First-principles data

## (H3O)Na3(UO2)2(SeO3)4·H2O [P-1]
r2SCAN+rVV10 results
calculated min. direct gap: 2.34 eV
calculated Eg^SOC: 2.12 eV

## LiNiU2S5 [Cmc2_1]
HSE06 results
calculated min. direct gap: 0.53 eV

## LiSr2B5O10 [P21/m]
HSE06 results
calculated min. direct gap: 7.21 eV
calculated Eg^SOC: 7.02 eV

## SrBi4S7 [Cm]
GW (G0W0 from r2SCAN) results
calculated min. direct gap: 1.83 eV
quasiparticle renormalization factor Z at the VBM: 0.76
quasiparticle weight at the conduction band minimum: 0.79
calculated Eg^SOC: 1.15 eV
calculated lowest direct bandgap including spin-orbit interaction: 1.31 eV

## C16H14Br2CuN2O4 [C2/c]
r2SCAN+rVV10 results
calculated min. direct gap: 1.26 eV

## NaCoS2 [P-3m1]
HSE06 results
calculated min. direct gap: 2.60 eV
calculated Eg^SOC: 2.02 eV

## C6H16Br6N4O4Re [P-1]
HSE06 results
calculated min. direct gap: 3.32 eV

## MgCrON [P4/mmm]
HSE06 results
calculated min. direct gap: 1.03 eV